Computed values

TASK run on interstitial H at the interface between SiO2 and Si0.75Ge0.25(110) strained to the Si lattice, Si0.75Ge0.25 side of interface 2, 9.5 Å in, coordinated by 2 Si when charged +1 and by 1 Si when charged -1 (remark: one site in one model; shallow levels aren't counted) finished: thermodynamically stable charge state for EF at the Si0.75Ge0.25 valence band maximum = 1 e, lowest-energy charge state with the Fermi level at the Si0.75Ge0.25 CBM = -1 e
r2SCAN run on S on Si's site near the interface of pseudomorphic Si0.75Ge0.25 on Si(001), 2.1 Å into the Si0.75Ge0.25 from interface 1, site bonded to 4 Si (remark: one site in one model; shallow levels aren't counted) finished: thermodynamically stable charge state for EF at the Si0.75Ge0.25 valence band maximum = 2 e, lowest-energy charge state with the Fermi level at the Si0.75Ge0.25 CBM = 0.00 e
HSE06 run on interstitially incorporated H close to where the HfO2/SiO2 stack meets a strained Si0.75Ge0.25(001) layer pseudomorphic to Si, 0.1 Å into the Si0.75Ge0.25 from interface 1, the upper (001) face of Si0.75Ge0.25 against SiO2, bonded to 1 Ge + 1 Si at charge +1, bonded to 1 Si at charge -1 (remark: one site in one model; shallow levels aren't counted) finished: thermodynamically stable charge state for EF at the Si0.75Ge0.25 valence band maximum = 1 e, lowest-energy charge state with the Fermi level at the Si0.75Ge0.25 CBM = -1 e